Simulation summary

| Compound | Space group | System | Functional | Remark | Result |
|---|---|---|---|---|---|
| Co1 Ge1 Si1 | F4̄3m, no. 216 | - | r2SCAN, from the optical spectrum | - | plasma energy of the free electrons 6.29 eV |
| Sr2Pd7ZnP3 | I-4m2 | - | r²SCAN | - | bulk modulus 120 GPa |
| LaAu2Zn3 | P6/mmm | (21-30) surface | r²SCAN | - | surface energy 1.10 J/m² |
| LiGe3SbTe5 | Cm | (101) surface | r²SCAN | - | surface energy 0.25 J/m² |
| LiMgVO4 | Cmcm | - | LDA | - | bulk modulus 111 GPa |
| Ge1 Ni1 O6 Te1 | P4₂nm, no. 102 | temperature: 300 | Boltzmann equation in r2SCAN+U | - | mean width of the phonons, as a share of their frequency, at 300 K by the Boltzmann equation in r2SCAN+U 0.84 %; share of the lattice thermal conductivity that is tunnelling between modes at 300 K by the Boltzmann equation in r2SCAN+U 1.32 % |
| Al1 Co2 Ga1 | P4/mmm, no. 123 | - | r2SCAN+DMFT at 600 K with a fixed double counting, paramagnetic, with an assumed rate for phonons | with mostly assumed scattering | resistivity at 600 K by DMFT 45 μΩ cm; Seebeck coefficient at 600 K by DMFT 11.6 μV/K |
| La6MoO12 | R-3 | - | r²SCAN | - | calculated band gap 2.77 eV |
| Au4 Ba3 La1 | P4/mmm, no. 123 | - | r²SCAN | - | formation energy -0.78 eV per atom |
| silver metagermanate | P2₁2₁2₁, no. 19 | (011) face | r²SCAN | - | surface energy 0.66 J/m² |
| Cr1 Ga1 Se3 | Pnma, no. 62 | - | r²SCAN | - | calculated least direct gap 1.48 eV |
| Hf1 Sc2 Se4 | Cmmm, no. 65 | - | r²SCAN | - | bulk modulus 67 GPa |